Calculations on a surface Hf atom (bonded to 5 O, and to O of the adsorbate; 0.8 Å below the adsorbate-free surface's top heavy atom; one of 2 alike) beside intact adsorbed Si(OEt)4 on clean (001) face of HfO2 in the monoclinic phase (adsorbed at a surface density of 0.95 × 10¹⁴ per cm²) with r²SCAN on r²SCAN+rVV10 geometries (remark: the surface is metastable, as it has a lower form; partly dissociated, with a bond stretched by over 18%; at best metastable, as a reacted form is lower) yield a ground-state partial charge on Hf from Bader analysis of 2.60 e, a final-state Bader charge of Hf, including the core-hole charge of 2.74 e and a difference between the highest and lowest initial-state Hf 4f7/2 shifts of like atoms of 0.18 eV.